crystal, symmetry, case, theory, remark, result
Pt6Ni5Si, C2/m, "Fe substituting for Ni (site 3 of 3), 1 in 15", PBEsol, doubtful, electronic DOS in a window of about ±0.4 eV centered on the Fermi energy 1.237 states/eV per atom; M_tot per cell 14.09 Bohr magnetons
Ca₂Ni₃GaSi₄, C222, "cobalt substitutional on nickel (Co_Ni) (4-fold site), site fraction 1/9", r2SCAN+rVV10, -, ΔE_sub 0.63 eV
PdN₂O₆, -, nanosheet, r2SCAN, -, electron affinity χ 5.36 eV
Ca2GaAl, Cmcm, "In substituting for Ga, 1 in 8", BEEF-vdW, doubtful: it includes the strain energy of another functional's geometry, ΔE_sub 0.31 eV
Hg₂SnGeP₄, I4̄, -, r2SCAN, -, volumetric mass density 6.223 g/cm³; mean distance to the closest neighbouring atom 2.421 Å; cell parameter a 5.819 Å; lattice parameter c 11.29 Å; average distance between P and its 4 nearest neighbours 2.498 Å
La₆CuSe₅, C2/m, -, PET-OMat-S (machine-learned potential), -, bulk modulus B 61 GPa
Fe4RhNi3, Pmma, "Ir substituting for Rh, 1 in 4", PBEsol, -, electronic DOS in a window of about ±0.4 eV centered on the Fermi energy 1.144 states/eV per atom; spin polarisation near the Fermi level -5.85 %; M_tot per cell 48.54 Bohr magnetons; largest on-site spin moment 2.585 Bohr magnetons
RaSb₂O₆, P3̄1m, -, r2SCAN, -, atomic volume 16.4 A^3/atom
Ta₂W₄Ga₇B, C2, -, r2SCAN, -, average distance between B and its 2 nearest neighbours 2.321 Å; average distance between Ga and its 2 nearest neighbours 2.530 Å
ZrTaO₄ (0 0 1) surface, P2₁/c, 5.3 Å thick film, r2SCAN, -, mean distance to the closest neighbouring atom 1.935 Å; slab thickness between the outermost nuclei 4.476 Å; smallest interatomic separation 1.867 Å
BaGeAs₂ (1 1 0) surface, I4̄2d, 10.5 Å thick film, PET-MAD-S 1.6 (machine-learned potential), -, γ_surf 0.46 J/m²
Au₅Ag₆Cu (0 0 1) surface, Immm, 18.1 Å thick film, vdW-DF2, -, work function 5.08 eV
K3NiO2, P41212, "neutral O vacancy, 24-atom cell", r2SCAN+rVV10, -, theoretical largest E_g near the Fermi energy 0.780 eV; theoretical HOMO-LUMO gap 0.780 eV
RaMg₂S₃, Immm, -, PBEsol, -, CBM effective mass 0.42 m0
Y₃Sc₂InN₆, Cm, -, GW (G0W0 from PBE), -, theoretical largest E_g near the Fermi energy 1.257 eV; theoretical HOMO-LUMO gap 1.257 eV
tetragonal SnO, -, "manganese substitutional on tin (Mn_Sn), site fraction 1/16", rVV10, -, electronic DOS in a window of about ±0.4 eV centered on the Fermi energy 0.051 states/eV per atom; spin polarisation near the Fermi level 48.43 %; M_tot per cell 4.996 Bohr magnetons; largest on-site spin moment 4.029 Bohr magnetons